Computed values

Calculations on a Pbcn HfO2 (100) slab in vacuum (5 cation layers) (bare slab, Miller indices for a 4.9 × 5.7 × 5.2 Å cell) with PBEsol on r2SCAN+rVV10 geometries (remark: not checked against measurements) yield a surface energy per unit area (mean of both faces) of 1.9 J/m², a relative energy with the bulk monoclinic (P21/c) phase set to zero of 849.1 meV per cation, a bulk energy difference ΔE, parent phase minus monoclinic (P21/c) phase of 133.1 meV per cation and an unsigned vacuum potential jump ΔV_vac between opposite faces of 0.00 eV.

With PBEsol on r2SCAN+rVV10 geometries, we obtain for an isolated slab with 8 metal-atom layers built from bulk P21/c Hf0.5Zr0.5O2 in the (011) orientation (alternating planes of hafnium and zirconium, uptake of 3 H2O per 38 Å² cell on each face) (remark: the same calculation in r2SCAN+rVV10 missed its lab check) a surface energy per unit area (mean of both faces, relative to the crystal and free H2O at 0 K) of -0.3 J/m² and a total-energy change on adsorption per H2O added to the pristine slab (negative if stabilizing) of -1.422 eV.

With PBEsol on r2SCAN+rVV10 geometries, we obtain for a freestanding ZrO2 membrane with (001) faces and 2 cation layers, derived from the tetragonal P42/nmc polymorph (indices referred to a 3.6 × 3.6 × 5.2 Å cell, in-plane lattice parameters optimized, as-cut areas used, clean surfaces) (remark: not checked against measurements) a surface energy per unit area (mean of both faces) of 0.7 J/m², a relative energy with the bulk monoclinic (P21/c) phase set to zero of 639.7 meV per cation, a bulk energy difference ΔE, parent phase minus monoclinic (P21/c) phase of 78.7 meV per cation and an unsigned vacuum potential jump ΔV_vac between opposite faces of 0.00 eV.